Computed values

Br$_{2}$CdCsI [P4/mmm]
functional: PBE
G$_{H}$: 10.29 GPa
VRH Young's modulus: 26.71 GPa
elastic stiffness c11: 38.83 GPa
elastic stiffness c12: 15.39 GPa
elastic stiffness c13: 12.91 GPa

Y2GaAl2N5 [R3m]
functional: PET-OMAD-S (machine-learned potential)
G$_{H}$: 46.06 GPa
VRH Young's modulus: 124.7 GPa
elastic stiffness c11: 227.5 GPa
elastic stiffness c12: 93.59 GPa
elastic stiffness c13: 82.18 GPa
elastic stiffness c33: 312.3 GPa

CeCuSiH [P-3m1]
functional: PBE
remark: doubtful
G$_{H}$: 67.44 GPa
VRH Young's modulus: 163.0 GPa
elastic stiffness c11: 210.9 GPa
elastic stiffness c12: 58.68 GPa
elastic stiffness c13: 53.32 GPa
elastic stiffness c33: 118.2 GPa

CIn$_{2}$S [R$\bar{3}$m]
functional: PET-MAD-S 1.6 (machine-learned potential)
G$_{H}$: 57.77 GPa
VRH Young's modulus: 146.4 GPa
elastic stiffness c11: 195.6 GPa
elastic stiffness c12: 56.81 GPa
elastic stiffness c13: 56.84 GPa
elastic stiffness c33: 208.8 GPa

Li$_{2}$O$_{6}$SbTa [R3]
functional: vdW-DF-cx
G$_{H}$: 97.53 GPa
VRH Young's modulus: 235.1 GPa
elastic stiffness c11: 243.0 GPa
elastic stiffness c12: 48.83 GPa
elastic stiffness c13: 89.33 GPa

Hf$_{3}$O$_{8}$Sn [P$\bar{4}$3m]
functional: PBE
G$_{H}$: 40.35 GPa
VRH Young's modulus: 114.1 GPa
elastic stiffness c11: 298.8 GPa
elastic stiffness c12: 182.2 GPa
elastic stiffness c44: 31.43 GPa

Ga$_{2}$S$_{3}$SeTl$_{2}$ [Pm]
functional: PET-MAD-S 1.6 (machine-learned potential)
G$_{H}$: 18.93 GPa
VRH Young's modulus: 45.90 GPa
Poisson's ratio (Voigt–Reuss–Hill average): 0.213
polycrystalline longitudinal sound velocity: 2.894 km/s
v$_{t}$ (polycrystal): 1.748 km/s
θ$_{D}$ from the mean sound velocity: 198.8 K

Mg3ZnSe4 [Pm-3m]
functional: PBEsol
G$_{H}$: 42.54 GPa
VRH Young's modulus: 105.9 GPa
elastic stiffness c11: 129.1 GPa
elastic stiffness c12: 38.90 GPa
elastic stiffness c44: 40.92 GPa

MoO$_{9}$W$_{2}$ [Cmmm]
functional: PET-MAD-S 1.6 (machine-learned potential)
G$_{H}$: 110.7 GPa
VRH Young's modulus: 271.9 GPa

B1 yttrium nitride
functional: PET-OMat-S (machine-learned potential)
G$_{H}$: 118.7 GPa
VRH Young's modulus: 283.2 GPa
elastic stiffness c11: 304.8 GPa
elastic stiffness c12: 78.02 GPa
elastic stiffness c44: 122.4 GPa
Poisson's ratio (Voigt–Reuss–Hill average): 0.193

stannite Cu$_{2}$HgSiTe$_{4}$
functional: PBEsol
G$_{H}$: 22.84 GPa
VRH Young's modulus: 60.38 GPa
elastic stiffness c11: 76.49 GPa
elastic stiffness c12: 46.20 GPa
elastic stiffness c13: 47.45 GPa
elastic stiffness c33: 73.20 GPa

ZnGeAs2 [P-4m2]
functional: PBE
G$_{H}$: 33.37 GPa
VRH Young's modulus: 84.32 GPa
ΔE relative to I$\bar{4}$2d: 25.63 meV atom⁻¹
Poisson's ratio (Voigt–Reuss–Hill average): 0.263
polycrystalline longitudinal sound velocity: 4.524 km/s
v$_{t}$ (polycrystal): 2.565 km/s
measured: ZnGeAs2 (I-42d): transverse speed of sound 2.73 km/s